Simulation summary

With TPSS, we obtain for 1T-TiTe2 [P-3m1] a density of states within about 0.4 eV of the Fermi level of 0.477 states/eV per atom.
With GGA-PBE, we obtain for a P substitutional on N in HfN2Ta [P-6m2] (1 in 18) a density of states within about 0.4 eV of the Fermi level of 0.336 states/eV per atom.
Calculations on Co7Ge6Hf4 [Im-3m] with GGA-PBE yield a density of states within about 0.4 eV of the Fermi level of 0.490 states/eV per atom.
With SCAN, we obtain for NiPtSi2 [Pm] a density of states within about 0.4 eV of the Fermi level of 0.280 states/eV per atom.